First-principles data

Mn₅Si (P4/mmm) by WC → net magnetic moment 0.46 μB per atom
Al₂Fe₅ (R3̄m) by HSEsol → net magnetic moment 1.89 μB per atom
hexagonal Gd₂O₂S(101̄1) slab (P3̄m1), film thickness 5.9 Å by PBEsol+SOC → net magnetic moment 2.78 μB per atom
Li₃SbNi₂O₆(010) slab (C2/m), film thickness 13.4 Å by HISS → net magnetic moment 0.33 μB per atom